DFT results

DFT-PBEsol gives IrRu (C2/m) an average nearest-neighbor distance around Ru (CN = 12) of 2.685 angstrom and an average nearest-neighbor distance around Ir (CN = 12) of 2.687 angstrom.